Calculated properties

According to rev-vdW-DF2, atomic N adsorbed on Mo(321) precovered with 12.6 NH per nm² (1.11 nm² cell) has a sum of net atomic Bader charges over the adsorbate of -1.23 e, a change in work function due to adsorption of 0.19 eV and a harmonic ν_max of the adsorbate of 579 1/cm.